Simulation summary

B4As3N in P-43m by DFT-PBEsol -> excess enthalpy over a mechanical mixture of F-43m BN and F-43m BAs 445.5 meV atom⁻¹
B<sub>4</sub>AsN<sub>3</sub> in P-43m by r2SCAN+rVV10 -> excess enthalpy over a mechanical mixture of F-43m BN and F-43m BAs 701.3 meV atom⁻¹